Calculated properties

With rev-vdW-DF2, we obtain for TlInTeSe in Cm a crystallographic density D<sub>x</sub> of 6.48 g/cm3 and a formation energy with respect to competing phases of 43 meV atom⁻¹. With DFT-PBE, we obtain for FeNiBeSi in P4/nmm a crystallographic density D<sub>x</sub> of 6.37 g/cm3, a formation energy with respect to competing phases of -20 meV atom⁻¹, an E<sub>coh</sub> of 5.00 eV/atom and an electronic density of states at the Fermi level N(E<sub>F</sub>) of 0.35 per eV per atom. With r2SCAN+rVV10, we obtain for GeB<sub>4</sub>O<sub>8</sub> in Ccce a crystallographic density D<sub>x</sub> of 2.44 g/cm3 and an E<sub>coh</sub> of 6.34 eV/atom. With DFT-PBE, we obtain for TaOsSi in Pnma a crystallographic density D<sub>x</sub> of 14.71 g/cm3, a formation energy with respect to competing phases of -126 meV atom⁻¹, an E<sub>coh</sub> of 7.59 eV/atom and an electronic density of states at the Fermi level N(E<sub>F</sub>) of 0.63 per eV per atom. Calculations on Tl2Cd3Te4 in P42/nnm with DFT-PBEsol yield a crystallographic density D<sub>x</sub> of 7.25 g/cm3. Calculations on GeNb<sub>3</sub>Se<sub>6</sub> in P6<sub>3</sub>/mcm with DFT-r2SCAN yield a crystallographic density D<sub>x</sub> of 6.11 g/cm3, a formation energy with respect to competing phases of 24 meV atom⁻¹, an E<sub>coh</sub> of 4.72 eV/atom and an electronic density of states at the Fermi level N(E<sub>F</sub>) of 0.34 per eV per atom. With DFT-r2SCAN, we obtain for LuCoNi<sub>2</sub>B<sub>2</sub> in P6/mmm a crystallographic density D<sub>x</sub> of 9.75 g/cm3, a formation energy with respect to competing phases of 17 meV atom⁻¹, an E<sub>coh</sub> of 5.62 eV/atom and an electronic density of states at the Fermi level N(E<sub>F</sub>) of 0.30 per eV per atom. With DFT-PBE, we obtain for NaCl-type GdTe a crystallographic density D<sub>x</sub> of 7.73 g/cm3, an E<sub>coh</sub> of 4.49 eV/atom and an electronic density of states at the Fermi level N(E<sub>F</sub>) of 1.23 per eV per atom. Calculations on AgBiTe2 in R-3m with r2SCAN+rVV10 yield a crystallographic density D<sub>x</sub> of 8.18 g/cm3, a formation energy with respect to competing phases of 13 meV atom⁻¹ and an E<sub>coh</sub> of 2.87 eV/atom. Measurements on AgBiTe2 (room-temperature phase, hexagonal) find a density of 8.3 g/cm³ (298 K, not thermodynamically stable, X-ray). With r2SCAN+rVV10, we obtain for AgPSe<sub>3</sub> in C2/m a crystallographic density D<sub>x</sub> of 5.31 g/cm3, a formation energy with respect to competing phases of 15 meV atom⁻¹ and an E<sub>coh</sub> of 3.06 eV/atom. With DFT-r2SCAN, we obtain for Cs<sub>2</sub>KAg<sub>3</sub>Sb<sub>2</sub> in R-3m a crystallographic density D<sub>x</sub> of 4.95 g/cm3, a formation energy with respect to competing phases of 58 meV atom⁻¹ and an E<sub>coh</sub> of 2.37 eV/atom. With DFT-r2SCAN, we obtain for LaPdGa<sub>6</sub> in P4/mmm a crystallographic density D<sub>x</sub> of 7.25 g/cm3, an E<sub>coh</sub> of 3.71 eV/atom and an electronic density of states at the Fermi level N(E<sub>F</sub>) of 0.30 per eV per atom.